Computed values

Task: estimate the r²SCAN+U result for UNpO4 [R-3m].
Answer: average U Bader charge 2.64 e, average Np Bader charge 2.56 e and average O Bader charge -1.30 e

Q: What does DFT-r2SCAN give for Sc3Cu [Cmcm]?
A: The Drude plasma frequency is 2.33 eV, the rms Fermi velocity ⟨v_F²⟩^(1/2) is 2.24 ×10⁵ m/s, the ρ0 × λ is 22.4 ×10⁻¹⁶ Ω m², the ωp,min is 1.79 eV, the highest plasma frequency ωp in any direction is 2.93 eV and the ρ × λ (best axis) is 15.1 ×10⁻¹⁶ Ω m².

Task: estimate the r²SCAN+U+rVV10 shifted to the HSE06 gap result for Cl2Mn5O12Te4 [P21/c, #14].
Answer: refractive index at 589 nm for light polarized at 8° to a 1.99, refractive index at 589 nm approximately along c* 2.10 and index of refraction for b-polarized light (589 nm) 2.11

Q: What does DFT-HSE06 give for Ru2Si [Fd-3m, #227]?
A: The calculated energy band gap is 0.00 eV.

Task: estimate the DFT-r2SCAN result for Ca5Sr [P4/mmm, #123].
Answer: Vzz(Sr) -1.32 ×10²¹ V/m², (Vxx − Vyy)/Vzz at the Sr site 0.00, Sr quadrupolar coupling constant CQ (absolute value) 9.70 MHz and highest Sr NQR frequency 1.62 MHz

Task: estimate the DFT-r2SCAN result for H4N2Sr [I41/amd, #141].
Answer: DOS effective mass md* of the conduction band 0.48 m0, effective density of states for electrons at T = 300 K 8.2e+18 cm^-3, energy separation to the next conduction band 2.35 eV, effective hole mass 1.4 m0, density-of-states mass md* for holes 5.3 m0 and effective DOS Nv (T = 300 K) 3e+20 cm^-3

Task: estimate the r²SCAN+rVV10 result for Rb2RuCl6 [Fm-3m].
Answer: effective DOS Nv (T = 300 K) 6.4e+20 cm^-3, splitting between the top valence band and the next same-spin band 1.06 eV and energy separation between the spin-up and spin-down valence-band maxima 0.55 eV

Q: What does DFT-HSE06 give for F6NaRb2Ru [Fm-3m, #225]?
A: The calculated Eg^dir is 2.70 eV.